We ran r2SCAN on polar o-HfO2 with 6.25% of the cations replaced by Er and 1.56% of the O sites left vacant as compensation ((111) film with εxx = εyy = 0% in the film plane, one Hf30Er2O63 SQS supercell, homogeneous reversal, former spacer layers carrying the polarization afterwards and former polar layers acting as spacers) (remark: the same calculation in r2SCAN+rVV10 missed its lab check; real films switch at far lower fields) and found that its intrinsic switching field from the maximum slope of the energy path, forward is 14.5 MV/cm and its homogeneous-switching coercive field from the path's steepest slope, backward is 12.2 MV/cm.